DFT results

Q: What does DFT-HSE06 give for interstitial H in amorphous In-Ga-Zn oxide (In:Ga:Zn = 5:1:6) (mean over sites) (remark: a learned potential made the glass; not checked against measurements; the RPA puts such levels lower in energy; some of its traps are shallow in r2SCAN, and may ionise in a larger cell)?
A: The trap depth Ec − Et (+1/-1) is -0.81 eV and the EC − ε(+1/-1) after any downhill hop in each charge state is -0.80 eV.

Task: estimate the DFT-HSE06 result for the O-site N dopant in amorphous InGaZnO (In/Ga/Zn = 1/1/4) (O site originally coordinated by three Zn at 1.91, 1.95 and 1.96 Å and one In at 2.18 Å) (remark: a learned potential made the glass; not checked against measurements, and a related check on crystals missed; the RPA puts such levels lower in energy; one site in one model).
Answer: trap depth Ec − Et (+1/-1) 0.82 eV

Task: estimate the HSE06 (relaxed in HSE06) result for the O-site Cl dopant in amorphous InGaZnO (In/Ga/Zn = 3/1/1) (O site, d(Ga–O) = 1.85, 1.95 Å and d(In–O) = 2.16 Å in the defect-free cell) (remark: a learned potential made the glass; not checked against measurements; one site in one model).
Answer: trap depth Ec − Et (+1/-1) -1.57 eV

Q: What does DFT-HSE06 give for the O-site Cl dopant in amorphous InGaZnO (In/Ga/Zn = 1/3/2) (O site, d(Ga–O) = 1.82, 1.88 Å and d(Zn–O) = 1.94 Å in the defect-free cell) (remark: a learned potential made the glass; not checked against measurements; one site in one model; the ion has left its site, so it's more like an interstitial near a neutral vacancy)?
A: The trap depth Ec − Et (+1/-1) is -0.31 eV.

Task: estimate the HSE06 (relaxed in HSE06) result for F on O's site in amorphous InGaZnO4 (cooled at 3 K/ps) (at an O site originally bonded to Ga at 1.90 Å, Zn at 1.92 Å, Zn at 2.01 Å, In at 2.30 Å) (remark: a learned potential made the glass; not checked against measurements; one site in one model; a lower form of another sort isn't counted).
Answer: trap depth Ec − Et (+1/-1) -1.12 eV

Q: What does DFT-HSE06 give for interstitial O in amorphous Ga-Zn oxide (Ga:Zn = 5:1) (at a site where it rests at charge 0 as a peroxide ion, with O bonded to Ga at 2.00 Å, Zn at 2.32 Å, and O bonded to Ga at 1.89 Å, Ga at 1.93 Å) (remark: a learned potential made the glass; not checked against measurements, and a related check on crystals missed; the RPA puts such levels lower in energy; one site in one model)?
A: The trap depth Ec − Et (0/-2) is 1.70 eV.

Q: What does HISS give for O interstitial in amorphous In-Ga-O (In:Ga = 2:1) (site that forms a peroxide in charge state 0, with O–In bond lengths of 2.12 and 2.19 Å for one O and 2.22, 2.25 and 2.35 Å for the other) (remark: a learned potential made the glass; not checked against measurements, and a related check on crystals missed; one site in one model)?
A: The trap depth Ec − Et (0/-2) is 1.18 eV and the trap level Et − Ev (0/-2) is 2.32 eV.

Task: estimate the DFT-HSE06 result for N on O's site in amorphous In-Ga-Zn oxide (In:Ga:Zn = 2:2:1) (at an O site originally bonded to Ga at 1.89 Å, In at 2.08 Å, In at 2.09 Å) (remark: a learned potential made the glass; not checked against measurements, and a related check on crystals missed; the RPA puts such levels lower in energy; one site in one model).
Answer: trap depth Ec − Et (+1/-1) 0.58 eV

Task: estimate the DFT-HSE06 result for the O-site F dopant in amorphous InGaZnO (In/Ga/Zn = 2/1/1) (O site originally coordinated by Ga (1.84 Å), Zn (1.86 Å) and In (2.14 Å)) (remark: a learned potential made the glass; not checked against measurements; one site in one model; includes a lasting rearrangement of the glass; in a larger cell the conduction band may take its electrons).
Answer: trap depth Ec − Et (+1/-1) -1.00 eV

Q: What does DFT-HSE06 give for interstitial O in amorphous In-Ga-Zn oxide (In:Ga:Zn = 3:2:1) (at a site where it rests at charge 0 as a peroxide ion, with O bonded to In at 2.14 Å, In at 2.14 Å, and O bonded to Zn at 1.96 Å, In at 2.24 Å, Zn at 2.30 Å) (remark: a learned potential made the glass; not checked against measurements, and a related check on crystals missed; a single hole may be bound too weakly; one site in one model)?
A: The trap depth Ec − Et (0/-1) is 0.99 eV, the trap depth Ec − Et (-1/-2) is 1.13 eV, the trap level Et − Ev (0/-1) is 1.43 eV and the trap level Et − Ev (-1/-2) is 1.29 eV.

Q: What does DFT-r2SCAN give for one N atom replacing one O atom in amorphous In-Ga oxide (In:Ga atomic ratio 1:5) (O site, d(Ga–O) = 1.87, 1.94 Å and d(In–O) = 2.16 Å in the defect-free cell) (remark: a learned potential made the glass; not checked against measurements, and a related check on crystals missed; the RPA puts such levels lower in energy; one site in one model; includes a lasting rearrangement of the glass)?
A: The trap depth Ec − Et (+1/-1) is 1.27 eV.

Task: estimate the HISS result for a-In-Ga-Zn-O (In:Ga:Zn = 2:1:2) containing an H_i defect (N = 161 atoms, sample 1) (remark: a learned potential made the glass; not checked against measurements).
Answer: charge transition level ε(+1/-1) below the CBM using the lowest-energy site of each charge state (-1 state restricted to the hydride) -0.77 eV and EC − ε(+1/-1) with each charge state at its lowest-energy site -0.51 eV